DFT results

At the transition-state theory on optB88-vdW//r2SCAN+rVV10 (no better than guessing on published processes) level, the initial uptake of bis(ethylbenzene)molybdenum with no inhibitor on bare Mo(110) versus α-cristobalite SiO2(101) with 4.9 single silanols per nm² (p_precursor = 10 Pa) (remark: r2SCAN+rVV10 missed its lab check on sticking probabilities; first steps on ideal surfaces, not a film's selectivity; the limits are for a further step that takes 1 s or no time; this approach missed its lab check on selectivity; uptake on Mo(110) may be too high; uptake on hydroxylated cristobalite may be too low) shows a lower limit of log10 of the uptake rate on Mo(110) over that on hydroxylated cristobalite (150 °C) of 8.0, a lower limit of log10 of the uptake rate on Mo(110) over that on hydroxylated cristobalite (250 °C) of 7.6, a lower limit of log10 of the uptake rate on Mo(110) over that on hydroxylated cristobalite (350 °C) of 7.4, a upper limit of log10 of the uptake rate on Mo(110) over that on hydroxylated cristobalite (150 °C) of 9.7, a upper limit of log10 of the uptake rate on Mo(110) over that on hydroxylated cristobalite (250 °C) of 11.6 and a upper limit of log10 of the uptake rate on Mo(110) over that on hydroxylated cristobalite (350 °C) of 12.9.